r2SCAN+rVV10 predicts that the Cs-Zn-Bi compound CsZnBi [P63/mmc, hexagonal] has a K_0 of 24 GPa. r2SCAN predicts that stannite CdCu2SiTe4 has an enthalpy of formation of -0.23 eV/atom.